Computed values

| Crystal | Space group | Theory | Result |
|---|---|---|---|
| CaGe3Sr4 | I4/mcm | r2SCAN | Sr 4d PDOS at E_F (states/eV/Sr atom) 0.067; Ca 3d PDOS at E_F (states/eV/Ca atom) 0.072; Ge 4s PDOS at E_F (states/eV/Ge atom) 0.00; Ge 4p PDOS at E_F (states/eV/Ge atom) 0.15 |
| Cu2GeP2SiZr2 | P-4m2 | r2SCAN | Zr 4d PDOS at E_F (states/eV/Zr atom) 0.25; Cu 3d PDOS at E_F (states/eV/Cu atom) 0.033; Ge 4s PDOS at E_F (states/eV/Ge atom) 0.014; Ge 4p PDOS at E_F (states/eV/Ge atom) 0.088; Si 3p PDOS at E_F (states/eV/Si atom) 0.099; P 3p PDOS at E_F (states/eV/P atom) 0.078 |
| FeNi9Ga2 | P4/mmm | r2SCAN | Fe 3d PDOS at E_F (states/eV/Fe atom) 0.19; Ni 3d PDOS at E_F (states/eV/Ni atom) 0.48; Ga 4s PDOS at E_F (states/eV/Ga atom) 0.068; Ga 4p PDOS at E_F (states/eV/Ga atom) 0.14 |
| Cr2PaSe6 | C2/m | r²SCAN+rVV10 | Cr 3d PDOS at E_F (states/eV/Cr atom) 0.33; Pa 6d PDOS at E_F (states/eV/Pa atom) 0.071; Pa 5f PDOS at E_F (states/eV/Pa atom) 0.25; Se 4p PDOS at E_F (states/eV/Se atom) 0.32 |
| TaSe5 | Cmcm | r²SCAN+rVV10 | Ta 5d PDOS at E_F (states/eV/Ta atom) 0.34; Se 4p PDOS at E_F (states/eV/Se atom) 0.20 |
| B20-type GeMn | - | r2SCAN | Mn 3d PDOS at E_F (states/eV/Mn atom) 0.55; Ge 4s PDOS at E_F (states/eV/Ge atom) 0.029; Ge 4p PDOS at E_F (states/eV/Ge atom) 0.19 |
| Al5Ga3La2 | Ibam | r2SCAN | La 5d PDOS at E_F (states/eV/La atom) 0.90; La 4f PDOS at E_F (states/eV/La atom) 0.18; Ga 4s PDOS at E_F (states/eV/Ga atom) 0.13; Ga 4p PDOS at E_F (states/eV/Ga atom) 0.25; Al 3p PDOS at E_F (states/eV/Al atom) 0.22 |
| CaRhPdAs2 | I-4m2 | r2SCAN | Ca 3d PDOS at E_F (states/eV/Ca atom) 0.44; Rh 4d PDOS at E_F (states/eV/Rh atom) 1.42; Pd 4d PDOS at E_F (states/eV/Pd atom) 0.54; As 4s PDOS at E_F (states/eV/As atom) 0.053; As 4p PDOS at E_F (states/eV/As atom) 0.51 |
| AlLa2Ni8Rh | Cmmm | r2SCAN | La 5d PDOS at E_F (states/eV/La atom) 0.33; La 4f PDOS at E_F (states/eV/La atom) 0.046; Ni 3d PDOS at E_F (states/eV/Ni atom) 0.70; Rh 4d PDOS at E_F (states/eV/Rh atom) 0.82; Al 3p PDOS at E_F (states/eV/Al atom) 0.33 |
| In3La2Ru2 | P-1 | r2SCAN | La 5d PDOS at E_F (states/eV/La atom) 0.26; La 4f PDOS at E_F (states/eV/La atom) 0.047; Ru 4d PDOS at E_F (states/eV/Ru atom) 0.42; In 5s PDOS at E_F (states/eV/In atom) 0.030; In 5p PDOS at E_F (states/eV/In atom) 0.19 |
| La3Bi2S | P-3m1 | r²SCAN+rVV10 | La 5d PDOS at E_F (states/eV/La atom) 0.52; La 4f PDOS at E_F (states/eV/La atom) 0.10; Bi 6s PDOS at E_F (states/eV/Bi atom) 0.003; Bi 6p PDOS at E_F (states/eV/Bi atom) 0.11; S 3p PDOS at E_F (states/eV/S atom) 0.041 |
| LaPd2Au | R-3m | r2SCAN | La 5d PDOS at E_F (states/eV/La atom) 0.62; La 4f PDOS at E_F (states/eV/La atom) 0.042; Pd 4d PDOS at E_F (states/eV/Pd atom) 0.12; Au 5d PDOS at E_F (states/eV/Au atom) 0.094 |